Calculated properties

Ga-Zn-O in the amorphous phase (Ga:Zn at. ratio 5:1), O atom (bonded to 3 Ga; 3.60 Å from the defect) at an O vacancy (charge +2; the missing O was bonded to 4 Ga; nearest metals Ga at 2.0 Å, Ga at 2.1 Å, Ga at 2.3 Å, Ga at 2.4 Å and Ga at 3.6 Å) by HSE06 on r2SCAN geometries (remark: such values missed their lab check; a learned potential made the glass) → ¹⁷O C_Q 5.02 MHz
hafnium(IV) oxide in Pca2_1, orthorhombic, Y-N pair (YHf–NO), most stable configuration of each charge state by r²SCAN (remark: not checked against measurements) → lowest principal value of the defect elastic dipole, q = +2, Fermi energy at the valence-band maximum (expansion positive) 10.5 eV, intermediate principal value of the force dipole tensor (elastic dipole, positive for dilation of the crystal) in the +2 charge state, EF at the valence band top 19.3 eV, most positive principal value of the elastic dipole tensor for charge state +2, Fermi level pinned at the VBM (positive for an expansive defect) 21.6 eV
gaseous CoCp(NMe3), name: (cyclopentadienyl)(trimethylamine)cobalt by PBE0-D3(BJ)//ωB97X-D3(BJ) (remark: not checked against measurements; the ion is at best metastable; a dipole-bound anion wouldn't show in this basis) → adiabatic electron affinity (optimised anion fragmented but still loosely held together) -0.45 eV
P21/c-phase Hf0.5Zr0.5O2 with 6.25% of the cation sites taken by La and 3.12% of the anion sites taken by Cl, cell and ions relaxed to zero stress, single Hf15Zr15La2O62Cl2 SQS cell by r2SCAN+rVV10 → average AIM (Bader) charge of La 2.15 e, average AIM (Bader) charge of Hf 2.71 e, average AIM (Bader) charge of Zr 2.67 e, average AIM (Bader) charge of O -1.35 e, average AIM (Bader) charge of Cl -0.70 e